* hydroxylated monoclinic HfO2(-111) surface (2.3 terminal OH/nm², 2.3 bridging OH/nm²), O atom (in C2H6HfO2; bonded to C and Hf, and to Hf of the surface) of the adsorbed product of the step O-H* + O-Hf(OMe)3* → (O)2Hf(OMe)2* + MeOH (earlier: Hf(OMe)4 monomer binds at O-H and loses OMe as MeOH), areal coverage of 0.76 per square nanometer: r²SCAN+rVV10 (remark: the product may have lower forms) bond length d(O-C) 1.43 angstrom, bond length d(O-Hf) 2.12 angstrom, bond length between adsorbate O and surface Hf 2.17 angstrom, height above the topmost non-hydrogen atom of the adsorbate-free surface 0.4 angstrom
* (101) face of alpha-cristobalite SiO2 with 2.4 O-bound trimethylsilyl groups and 2.4 OH groups per square nanometre, O atom (in CH2O2; bonded to C, and to Si of the surface; accepting an H bond from O) of reacted HCOOH (turned into C2H5O2 (with CH3 from the slab, on Si)), areal coverage of 0.61 per square nanometer: r²SCAN+rVV10 (remark: one of several forms of this termination; other products may be lower) bond length d(O-C) 1.44 angstrom, bond length between adsorbate O and surface Si 1.66 angstrom, hydrogen-bond distance to the H of the donor O–H group 1.76 angstrom, height above the topmost non-hydrogen atom of the adsorbate-free surface -1.7 angstrom